According to r2SCAN+rVV10, anatase TiO2 with 4 Sc for Ti and 2 O vacancies in 8 formula units (lowest arrangement found, stress-free, space group C2/m) (remark: not checked against measurements; the anatase cell is partly reconstructed) has a mean bond distance around Sc of 2.112 Å, a CN_eff(Sc) of 5.9, a mean bond distance around Ti of 1.841 Å and a CN_eff(Ti) of 4.2.
At the r2SCAN+rVV10 level, (Sc, Sb) co-doped anatase TiO₂ (2 Sc_Ti + 2 Sb_Ti in 8 f.u.) (most favorable arrangement found, P2221 symmetry, no external stress) (remark: not checked against measurements) shows a mean bond distance around Sc of 2.081 Å, a shortest Sc–ligand distance of 2.041 Å, a CN_eff(Sc) of 5.9, a maximum scandium offset with respect to its site in the ideal structure of 0.04 Å, a mean bond distance around Ti of 1.951 Å and a shortest Ti–ligand distance of 1.882 Å.